Computed values

We ran HSE06 on Cu on La's site in hexagonal La2O3 (P-3m1) and found that its nearest-neighbour distance dNN of Cu (neighbour: O), charge +1 is 1.93 angstrom, its off-center distance of the Cu dopant, charge state +1 is 0.93 angstrom, its nearest-neighbour distance dNN of Cu (neighbour: O), charge 0 is 1.83 angstrom, its off-center distance of the Cu dopant, charge state 0 is 1.07 angstrom, its nearest-neighbour distance dNN of Cu (neighbour: O), charge -1 is 1.92 angstrom and its off-center distance of the Cu dopant, charge state -1 is 1.03 angstrom.